Computed values

Crystal	Space group	System	Theory	Remark	Result	experimental value
WMoSe3Te	P3m1	-	PBE+D3(BJ)	-	lattice constant a 3.331 Å; lattice constant c 13.01 Å	-
Sc2ZnSnO6	R3	N substituting for O (site 2 of 2), 8.33% N	PBEsol	doubtful	largest spin moment on one atom 0.487 μB	-
Mo	Im-3m	(001) surface, 7.9 Å film	PBE	-	work function 3.94 eV	work function 4.5 eV (single crystal, (001) face, thermionic emission)
rhombohedral CdScInO4	R3m	neutral Sc_i center, 28 atoms/cell	PBE	-	largest shift of a host atom 2.053 Å	-
cubic RuAl2Co	Fm-3m	(110) slab, thickness t = 6.2 Å	PBEsol	-	surface energy 2.55 J/m2	-
alpha-lithium aluminium oxide	-	(11-20) slab, thickness t = 5.6 Å	HSE06@PBE	-	calculated smallest direct gap 5.136 eV	-
rhombohedral CrAsBr	R3m	-	PBEsol	-	calculated widest gap near the Fermi level 0.251 eV; calculated gap between filled and empty levels 0.251 eV	-
FeB-type hafnium monosilicide	-	(100) slab, thickness t = 3.4 Å	PBE	-	density of states within about 0.2 eV of the Fermi level 0.863 states/eV per atom	-
zinc-blende GaAs	F-43m	-	PET-OMAD-S (machine-learned potential)	-	bulk modulus 64 GPa	bulk modulus 75.4 GPa (298 K, adiabatic)
rock-salt RbH	Fm-3m	K substituting for Rb, 1 in 27	LDA	doubtful: it includes the strain energy of another functional's geometry	substitution energy 0.01 eV	-
tetragonal Ga3AsSb2	I-4m2	Se_As center, 1-in-5 replacement	PBEsol	-	calculated gap between filled and empty levels 0.000 eV	-
wurtzite gallium monophosphide	P63mc	(11-20) slab, thickness t = 7.8 Å	PBEsol	doubtful: it includes the strain energy of another functional's geometry	surface energy 0.76 J/m2	GaP (zinc-blende, F-43m): surface energy 1.9 J/m² ((110) face)
tetragonal SrPd2Ge2	I4/mmm	neutral v_Pd center, relative to the pure elements, supercell of 25 atoms	PBE	-	formation energy 1.49 eV	-
tetragonal KLaTi2O6	I-42m	(100) slab, thickness t = 5.5 Å	HSE03	-	ionization potential 5.88 eV	-
β-gallium sesquiselenide	Cc	-	HSE06@PBE	-	calculated smallest direct gap 1.951 eV	band gap 1.98 eV (β, 300 K, electrical)
fcc gold	-	(110) slab, thickness t = 5.7 Å	LDA	-	mean distance to the nearest neighbour 2.737 Å; distance between the film's outermost nuclei 4.015 Å; shortest distance between two atoms 2.737 Å	-
Si3Ge2C3	Fmm2	-	HSE06@PBE	-	calculated band gap 1.11 eV	-
tetragonal CsPbICl2	P4/mmm	-	PBE+D3(BJ)	-	hole mass (harmonic mean over directions) 0.168 m_e; highest zone-centre vibration of the computed cell 123.6 cm⁻¹	-
Ag10P2S8I3Cl	Cm	-	PBE	-	mean distance from Cl to its 3 nearest neighbours 2.692 Å; mean distance from I to its 3 nearest neighbours 2.874 Å	-
trigonal H2ZnO2	P-3m1	2D slab, 2-layer	r²SCAN+D3(BJ)-ATM	-	cleavage energy 0.57 J/m2	-
4H-plumbous iodide	-	2D slab, 2-layer	HSE06@PBE	-	electron affinity 3.58 eV	-
trigonal TaWN2	P3m1	(11-20) slab, thickness t = 7.6 Å	MACE-MPA-0 (machine-learned potential)	-	surface energy 1.03 J/m2	-
cubic BaMg2Tl	Fm-3m	-	r²SCAN+D4	-	density of states within about 0.4 eV of the Fermi level 0.387 states/eV per atom	-
defect chalcopyrite CdAl2Te4	-	In_Cd center, 1-in-5 replacement	SevenNet-0 (machine-learned potential)	-	substitution energy 0.36 eV	-